According to SCAN, cubic BaTaO3 [Pm-3m, cubic] (constrained to the BaScO3 lattice) has a computed bandgap of 0.00 eV.
According to HSE12s, orthorhombic GaB2As2Sb [Imm2, orthorhombic] has a computed bandgap of 0.00 eV.